First-principles data

formula	symmetry	system	method	remark	result
BeZn3SeTe3	Cm	(010)-oriented surface, film thickness 6.2 Å	HSE06	-	electron affinity 3.27 eV
BaAg2HfSe4	I222	(010) surface, 11.4 Å film	GGA-PBEsol	-	electron affinity 4.16 eV
HfGeO4	P21212	-	r2SCAN+rVV10	-	mean electron effective mass 0.46 m_e
Sr2Cu4GeAs3	P-4m2	neutral Ge-on-As antisite (5-fold site), 30-atom cell, from the pure elements	MACE-MPA-0 (machine-learned potential)	-	formation energy 0.68 eV
PtTa2S4Se2	C2/m	-	r2SCAN+D3(BJ)	-	bulk modulus 47 GPa
Ru7Co5	P3m1	Fe_Ru (site 5 of 7), Fe doping level: 14.3%	optPBE-vdW	not the ground state	density of states within about 0.4 eV of the Fermi level 1.240 states/eV per atom; spin polarisation near the Fermi level -12.64 %; net spin moment of the cell 8.403 μB; largest spin moment on one atom 2.060 μB
Ga5AlP5As	P3m1	neutral Ga vacancy (site 1 of 5), 48-atom cell	HSE06	doubtful: the moment doesn't fit the electron count, so bands are partly filled on this k-mesh	calculated widest gap near the Fermi level 0.928 eV; calculated gap between filled and empty levels 0.000 eV; net spin moment of the cell 2 μB; largest spin moment on one atom 0.294 μB
GdScGe	I4/mmm	(100) surface, 4.2 Å film	GGA-PBEsol	-	calculated band gap 0.00 eV
SnGe2SiSe8	P-4	As_Se (next to 1 Ge and 1 Si), 1 out of 16	HSE06	-	calculated widest gap near the Fermi level 1.565 eV; calculated gap between filled and empty levels 1.565 eV; net spin moment of the cell 1 μB; largest spin moment on one atom 0.418 μB
Sc5SnBi4	I4/m	(001)-oriented surface, film thickness 8.9 Å	HISS	-	calculated band gap 0.00 eV
Nb2Mn3Al	P63/mmc	(10-10)-oriented surface, film thickness 12.5 Å	GGA-PBEsol	-	net magnetic moment 0.42 μB/atom
Mo2GaC MAX phase	P63/mmc	(10-10)-oriented surface, film thickness 7.9 Å	HSE06	doubtful: it includes the strain energy of another functional's geometry	surface energy 2.83 J/m2
In4P2AsSb	Amm2	-	GGA-PBEsol	-	calculated gap between filled and empty levels 0.000 eV
Pd3Pt2Ag3	Amm2	-	PET-OMAD-S (machine-learned potential)	-	volume 15.3 Å³/atom
CsAlTe2	C2/c	(100)-oriented surface, film thickness 11.1 Å	r²SCAN	-	surface energy 0.18 J/m2
RuPdGa2	Fm-3m	-	PET-OMat-S (machine-learned potential)	-	volume 14.3 Å³/atom
NbW3S8	Pm	-	rev-vdW-DF2	-	calculated band gap 0.00 eV
HfNbSnS6	P312	-	HSE06+D3(BJ)	-	density of states within about 0.2 eV of the Fermi level 0.149 states/eV per atom
La3Ni2Si3	Cmcm	(001) surface, 7.6 Å film	LDA	-	density of states within about 0.2 eV of the Fermi level 1.338 states/eV per atom
YIrGe	Pnma	(010)-oriented surface, film thickness 8.5 Å	r²SCAN	-	surface energy 1.61 J/m2
SrCa2TeO6	R-3	neutral V_Sr, vs. pure elements, 40 atoms/cell	LDA	doubtful: it includes the strain energy of another functional's geometry	formation energy 9.05 eV
KAsF6	R-3m	(11-20) surface, 15.0 Å film	HISS	-	ionization energy 12.26 eV
Ta5Nb2MoC8	C2/m	W substituting for Nb, 1 in 4	HSE06	doubtful: it includes the strain energy of another functional's geometry	substitution energy 1.92 eV
TiPd2In	Fm-3m	-	HISS+SOC	-	density of states within about 0.2 eV of the Fermi level 0.580 states/eV per atom; mean Fermi velocity 4.307 10⁵ m/s
Sn3Ge5	Pmm2	Bi_Sn (site 1 of 3), 1 out of 12	r²SCAN	-	substitution energy 0.94 eV
NiPdCu4Zn6	I4/mmm	-	revTPSS	doubtful: it includes the strain energy of another functional's geometry	formation energy -0.20 eV/atom
Ir3Co4	R-3m	(11-20)-oriented surface, film thickness 5.2 Å	r²SCAN	-	net magnetic moment 1.35 μB/atom
Zn3CdS4	Pm	-	HSE06	-	mean distance from Cd to its 4 nearest neighbours 2.510 Å; mean distance from Zn to its 4 nearest neighbours 2.365 Å
Ba2TeH2	I4/mmm	-	HSE06	-	lattice constant a 4.385 Å; lattice constant c 13.93 Å; density 5.011 g/cm³; mean distance to the nearest neighbour 2.865 Å; mean distance from Te to its 20 nearest neighbours 3.994 Å
In5Ga2As3Sb4	Cm	Ge_Ga (next to 1 As and 3 Sb), 1 out of 6	LDA	doubtful: it includes the strain energy of another functional's geometry	substitution energy 0.84 eV
HfRhCoGa	F-43m	-	MACE-MPA-0 (machine-learned potential)	-	longitudinal speed of sound in a polycrystal 4.863 km/s; transverse speed of sound in a polycrystal 2.232 km/s; elastic Debye temperature 306.4 K
Ni8Ga2Sb	C2/m	(001)-oriented surface, film thickness 10.9 Å	HSEsol	-	work function 4.55 eV